Computed values

- oxygen interstitial in low-density a-InGaZnO4 with a density of 5.53 g cm⁻³, at a site where it rests at charge 0 as a peroxide ion, with O bonded to Ga at 1.86 Å, and O bonded to Zn at 2.12 Å, Zn at 2.14 Å, In at 2.22 Å: DD-PBE0 (remark: a learned potential made the glass; not checked against measurements, and a related check on crystals missed; a single hole may be bound too weakly; one site in one model) (0/-) defect level below the bottom of the conduction band 0.40 eV, (-/2-) defect level below the bottom of the conduction band 1.85 eV, (0/-) defect level above the top of the valence band 3.32 eV, (-/2-) defect level above the top of the valence band 1.87 eV